DFT results

According to r2SCAN meta-GGA, Ga impurity at the (11-21) symmetric tilt boundary with [1-100] tilt axis in hexagonal close-packed Ru (Ru substitutional site, 1.9 Å off the boundary plane, 1 solute/0.84 nm²) (remark: this method missed its lab check) has an E_seg relative to a substitutional site in bulk Ru (negative if bound) of -0.34 eV.